Calculated properties

* C10H13AgO2S2 [P-1]: r²SCAN+rVV10 elastic constant C45 -1.5 GPa, elastic constant C46 0.8 GPa, elastic constant C56 0.1 GPa
* monoclinic CuY3Si3 [C2/m]: r2SCAN meta-GGA elastic constant C46 3.9 GPa
* CaY2S4 [Cmcm]: r2SCAN meta-GGA elastic constant C11 143 GPa, elastic constant C12 40.3 GPa, elastic constant C13 34.0 GPa, elastic constant C22 115 GPa, elastic constant C23 52.6 GPa, elastic constant C33 108 GPa
* triclinic GaY5S9 [P-1]: r²SCAN+rVV10 elastic constant C24 -5.3 GPa, elastic constant C25 1.5 GPa, elastic constant C26 1.1 GPa, elastic constant C34 6.8 GPa, elastic constant C35 2.6 GPa, elastic constant C36 -1.0 GPa
* cubic Cr4ZnSe8 [F-43m]: r2SCAN meta-GGA elastic constant C11 87.3 GPa, elastic constant C12 42.2 GPa, elastic constant C44 33.4 GPa
* orthorhombic TiK2TeS2 [Cmcm]: r²SCAN+rVV10 elastic constant C44 18.5 GPa, elastic constant C55 11.9 GPa, elastic constant C66 10.4 GPa
* InOF [P41212]: r2SCAN meta-GGA elastic constant C11 137 GPa, elastic constant C12 115 GPa, elastic constant C13 116 GPa, elastic constant C33 281 GPa, elastic constant C44 48.2 GPa, elastic constant C66 93.1 GPa
* orthorhombic FeMnSc [Imma]: r2SCAN meta-GGA elastic constant C11 121 GPa, elastic constant C12 37.7 GPa, elastic constant C13 44.7 GPa, elastic constant C22 186 GPa, elastic constant C23 39.6 GPa, elastic constant C33 130 GPa
* C4H12N2O8P2Zn2 [P-1]: r²SCAN+rVV10 elastic constant C45 0.7 GPa, elastic constant C46 5.5 GPa, elastic constant C56 -5.2 GPa
* tetragonal Ga2PdBaGe [I4mm]: r2SCAN meta-GGA elastic constant C11 101 GPa, elastic constant C12 44.8 GPa, elastic constant C13 54.6 GPa, elastic constant C33 101 GPa, elastic constant C44 36.5 GPa, elastic constant C66 31.6 GPa
* rhombohedral SnIn3O6 [R-3]: r2SCAN meta-GGA elastic constant C15 12.3 GPa
* triclinic C20H20N4O18Tb2 [P-1]: r²SCAN+rVV10 elastic constant C24 3.7 GPa, elastic constant C25 2.4 GPa, elastic constant C26 14.5 GPa, elastic constant C34 -8.8 GPa, elastic constant C35 -4.5 GPa, elastic constant C36 9.2 GPa